1. HCl adsorption on diamond(100)-(2 × 1) with both dimer atoms each bearing one H, not dissociated, surface concentration 0.99E14 cm-2: r²SCAN+rVV10 q$_{ads}$ (Bader, net) -0.02 e, vacuum energy level shift on adsorption 0.43 eV
2. the gas-phase dissociation C6H6⁺ → Ph⁺ + H, parent molecule: benzene: ωB97M-V//ωB97X-D3(BJ) (remark: not checked against measurements) E$_{diss}$ at 0 K 3.83 eV
3. trifluoroacetylacetone (enol) adsorbed on α-cristobalite SiO2(101) with 4.9 single silanols per nm², not dissociated, surface concentration 0.61E14 cm-2: RPBE-D3//r²SCAN+rVV10 (remark: the same calculation in r2SCAN+rVV10 missed its lab check) adsorption energy, negative when adsorption is favourable -0.70 eV
4. polar orthorhombic (Pca21) HfO2 with Ce on 12.5% of the cation sites, with the dopants filling adjacent cation planes in turn, normal to the polar phase's b axis, stress-free, Hf28Ce4O64 cell, uniform polarization reversal with oxygen crossing the cation planes, through Pbcm: HSE06 on r²SCAN+rVV10 geometries (remark: not checked against measurements) polarisation switching barrier 193.6 meV per formula unit
5. zinc-blende CdTe in F-43m, no. 216, Sn on the Te site: r²SCAN+rVV10 with HSE06 band edges (remark: a charge may not be stable; a further charge may be stable) lowest stable charge state -2 e
6. magnesium-doped tetragonal ZrO$_{2}$ (space group P42/nmc) with Mg on 3.12% of its cation sites and compensating vacancies on 1.56% of its O sites, ε$_{xx}$ = ε$_{yy}$ = 0% referred to the polar phase's (111) plane, this phase's own lowest-energy orientation, one SQS realization, Zr$_{31}$MgO$_{63}$: HSE06 on r²SCAN+rVV10 geometries (remark: not checked against measurements) top of the occupied states relative to that of the polar orthorhombic Pca2_1 film, anion-aligned -0.13 eV, ΔE$_{C}$ relative to the polar Pca21 film (aligned at the anions) 0.36 eV
7. low-density a-InGaZnO$_{4}$ (ρ = 5.53 g/cm³), Zn atom (bonded to 5 O at 1.95 to 2.19 Å), pristine, quenched model 2: r²SCAN with semicore states (remark: such values missed their lab check; a learned potential made the glass) ⁶⁷Zn quadrupole coupling C_Q (eQV_zz/h) -19.7 MHz
8. gaseous SiCl2(CO): PBE0-D3(BJ) dipole moment of the molecule, μ 2.07 D, E$_{HOMO}$ -7.13 eV, computed HOMO-LUMO separation 4.24 eV, ZPE correction to the electronic energy 26.5 kJ/mol, standard-state entropy at 298 K 350 J/(mol K), harmonic wavenumber of the strongest infrared band 2191 cm-1
9. CrB-type NbB: r²SCAN+rVV10//rev-vdW-DF2 (remark: not checked against measurements) formation enthalpy at 298 K including harmonic vibrational contributions -0.875 eV per atom
10. gaseous COI2, name: diiodooxocarbon: ωB97X-D3(BJ) harmonic frequency 1 of 6 (lowest to highest) 123 cm-1, harmonic frequency 2 of 6 (lowest to highest) 316 cm-1, harmonic frequency 3 of 6 (lowest to highest) 370 cm-1, harmonic frequency 4 of 6 (lowest to highest) 467 cm-1, harmonic frequency 5 of 6 (lowest to highest) 723 cm-1, harmonic frequency 6 of 6 (lowest to highest) 1896 cm-1
11. gas-phase dissociative ionization e⁻ + ZrCl3(OPh) → ZrCl3 + OPh⁺ + 2 e⁻: PBE0-D3(BJ)//ωB97X-D3(BJ) (remark: not checked against measurements) thermodynamic threshold (T = 0 K) 12.83 eV
12. (2×1)-reconstructed Si$_{0.5}$Ge$_{0.5}$(100) surface with each dimer atom capped by a single H, band of the rock of CH3 bonded to Si (the highest in wavenumber of 3 such; 3 modes per cell) at the reacting site after the step Si-H* + SiMe3(NMe2) → Si-SiMe3* + HNMe2, A$_{cell}$ = 1.2 nm²: r²SCAN+rVV10 (remark: not checked against measurements; this method's intensities are noisy on Si and Ge, and weak ones by twofold or more; one random arrangement of the alloy; the product may have lower forms) out-of-plane IR intensity per cell 78 km/mol
13. the gas-phase reaction Cu(OMe) → Cu + OMe: PBE0-D3(BJ) (remark: not checked against measurements) ΔH$_{diss}$(298 K) of the bond 220.3 kJ/mol, entropy change of the reaction at 298 K and 1 bar 114 J/(mol K)
14. gaseous Sn(tBu)(NMe2)2, name: (tert-butyl)bis(dimethylamido)tin: ωB97M-V without VV10//ωB97X-D3(BJ) permanent dipole moment (PDM) 0.56 D
15. wurtzite ZnO, B on the Zn site, 1×10²⁰ cm⁻³ of defects in the +1 charge state, neglecting phonon-carrier scattering: r²SCAN + T-matrix and Boltzmann transport (remark: this method missed its lab check on dopants that give free carriers; the defect's scattering is probably a little low) mean inverse phonon lifetime at 1.5 THz from defect-induced force-constant changes alone 2.3 ns⁻¹, mean inverse phonon lifetime at 2 THz from defect-induced force-constant changes alone 6.1 ns⁻¹, mean inverse phonon lifetime at 3 THz from defect-induced force-constant changes alone 40 ns⁻¹, mean inverse phonon lifetime at 4 THz from defect-induced force-constant changes alone 58 ns⁻¹
16. orthorhombic Y$_{3}$Ge$_{5}$, DFT-r2SCAN optimised structure, a$_{0}$ < c$_{0}$ < b$_{0}$: HSE06 hybrid DFT average carrier speed at the Fermi level 5.06 ×10⁵ m/s
17. (10-14) MnCl$_{2}$ surface, reaction Mn(py)* + 2 Cl* → Mn vacancy + MnCl2(py)(g) (py = pyridine) at a top Mn atom (originally bonded to 5 Cl), A = 1.58 nm² per surface cell: r²SCAN+rVV10 (remark: not checked against measurements) energy to desorb the etch product 2.76 eV
18. cubic zinc-blende AlN with 16.7% of the cations substituted by Be and 16.7% by Hf, zero pressure, one Al$_{32}$Be$_{8}$Hf$_{8}$N$_{48}$ SQS: r²SCAN+rVV10 mean q$_{B}$(Al) 2.49 e, mean q$_{B}$(Hf) 2.29 e, mean q$_{B}$(Be) 1.73 e, mean q$_{B}$(N) -2.33 e
19. gaseous IrOCl, name: chlorooxoiridium: B2GP-PLYP-D3(BJ)//ωB97X-D3(BJ) (remark: not checked against measurements) vertical electron affinity 2.20 eV
20. single Cr adatom on a free-standing pristine 1H-MoSe$_{2}$ monolayer, at the first-order saddle point of the penetration path: r²SCAN+rVV10 structural deformation energy of the sheet 4.35 eV
21. corundum (Al$_{2}$O$_{3}$), Hf on the Al site, 1 × 10²⁰ cm⁻³ neutral defects, each with 1 unpaired spin: PBEsol (partly with r²SCAN force constants) + T-matrix and Boltzmann transport (remark: the same calculation in r2SCAN missed its lab check; leaves out scattering by the defect's spin or reorientation; the force constants are rough; sensitive to a small gap between the defect's levels) mean inverse phonon lifetime at 2 THz from defect-induced force-constant changes alone 0.37 ns⁻¹, mean inverse phonon lifetime at 3 THz from defect-induced force-constant changes alone 1.9 ns⁻¹, mean inverse phonon lifetime at 4 THz from defect-induced force-constant changes alone 6.2 ns⁻¹, mean inverse phonon lifetime at 6 THz from defect-induced force-constant changes alone 69 ns⁻¹, mean inverse phonon lifetime at 8 THz from defect-induced force-constant changes alone 97 ns⁻¹, mean inverse phonon lifetime at 12 THz from defect-induced force-constant changes alone 120 ns⁻¹
22. diamond cubic Si, interstitial Ru atom, chemical potentials referenced to the elemental phases: r²SCAN with HSE06 band edges (remark: a lower state may be missing; not checked against measurements) formation energy with the Fermi level at midgap 1.55 eV, energetically most favorable charge state, Fermi level halfway between VBM and CBM 0.00 e
23. SiH$_{4}$ on clean Ti(0001), coverage 0.84 per nm², reacted: split into SiH (on Ti) and 3 × H (on Ti), 3 Si-H bonds opened: r²SCAN+rVV10 (remark: the slab's magnetism is unchecked; the slab's magnetism is probably much exaggerated) dispersion component of the adsorption energy from the nonlocal correlation functional -0.25 eV
24. gas-phase reaction Mo(CH2CHCH2)4 → Mo(CH2CHCH2)2 + CH2CHCH2CH2CHCH2: ωB97M(2)//PBE0-D3(BJ) (remark: not checked against measurements; far from the other functionals; a ground state's spin is unsure) enthalpy of reaction at 298 K 271.3 kJ/mol
25. a single Mo adatom on Ru(0001) with Ni in a quarter of its top layer: transition-state theory on PBEsol with r²SCAN+rVV10's prefactor (remark: not checked against measurements; the added element's arrangement is assumed) jump rate per path along the easiest diffusion direction at 25 °C 0.19 s⁻¹, jump rate per path along the easiest diffusion direction at 100 °C 86 s⁻¹, jump rate per path along the easiest diffusion direction at 250 °C 90000 s⁻¹, jump rate per path along the easiest diffusion direction at 400 °C 4.3e+06 s⁻¹
26. Al atom adsorbed on the mixed Al–Rh termination of CsCl-type RhAl(110), unreconstructed: DFT (PBEsol) (remark: not checked against measurements) effective formation energy (stoichiometric bulk reference, 300 °C) 0.82 eV
27. Mo(PF) adsorbed on Mo(110): rev-vdW-DF2 (remark: some starts fell apart, so it may be short-lived) shortest Mo-Mo bond length at the adsorbate/surface interface 2.41 Å, d$_{min}$(P–Mo), adsorbate P to surface Mo 2.39 Å, d_Mo–P of the adsorbed species 2.53 Å, d_F–P of the adsorbed species 1.65 Å
28. cubic GaP, interstitial Ga, charge 0, spin 1/2, about Cs symmetry, nucleus: P with 4 Ga at 2.33 to 2.36 Å, 5.16 Å from the atom with the most spin: DD-PBE0 on HSE06 geometries (remark: this charge is never the stable one; the state is in doubt) site spin magnetisation (Voronoi-cell integration) 0.013 electrons
29. clean Cu(111) surface, reaction Co(CO)3(NO) → O* + C3CoNO3*, 10 Pa gas pressure, 0.88 nm² cell: transition-state theory on r²SCAN+rVV10 (remark: this method missed its lab check on sticking probabilities; with estimated vibrations) activation energy for reaction out of the adsorbed state from the Arrhenius equation at 250 °C 0.70 eV, log10(A / s⁻¹) for the reaction from the adsorbed state at 250 °C 14.0, log10 k$_{fwd}$ (k$_{fwd}$ in s⁻¹, adsorbed reactant) at 250 °C 7.2, log10 of the backward rate constant (s⁻¹) at 250 °C -3.0, log10(r$_{fwd}$ / s⁻¹) per site at 250 °C, reverse reaction neglected 3.5
30. a-HfO$_{2}$ (6.7 OH/nm²), C atom (bonded to H and 2 N; C-N 1.33 to 1.35 Å) of intact adsorbed 1,2,4-triazole, adsorbed at an areal density of 0.84/nm²: r²SCAN on r²SCAN+rVV10 geometries (remark: one small patch, and a learned potential made the glass) ground-state Bader charge of C 1.07 e
31. amorphous multicomponent oxide with In, Ga and Zn cations in a mole ratio of 2:2:1, O atom (bonded to 1 In and 2 Ga at 1.86 to 2.24 Å), pristine, quenched model 2: LAK on r²SCAN geometries (remark: such values missed their lab check; a learned potential made the glass) ¹⁷O quadrupolar coupling constant C_Q -3.08 MHz
32. Mo(CO)6 on a free-standing WSe2 monolayer, coverage 0.66 per nm², intact: r²SCAN+rVV10 (remark: not checked against measurements) adsorption energy, negative when adsorption is favourable -0.37 eV